First-principles data

[DFT-r2SCAN] Cu (Fm-3m), ordered alloy with ruthenium at a site fraction x = 1/16 on the copper sublattice, neutral Cu15Ru cell of space group Im-3m, uniaxial tension along [110], other stress components relaxed (remark: run without spin, though a magnetic state lies lower at the highest stress): strain perpendicular to both the pulling direction and [001] at 10% axial extension = 4.0 %